Computed values

Ag$_{2}$MnAlTe$_{4}$ (I$\bar{4}$, #82) was studied in r²SCAN+rVV10, where its elastic constant (C11) equals 53.5 GPa, its elastic constant (C12) equals 45.1 GPa, its elastic constant (C13) equals 43.4 GPa, its elastic constant (C33) equals 56.2 GPa, its elastic constant (C44) equals 11.5 GPa and its elastic constant (C66) equals 14.3 GPa.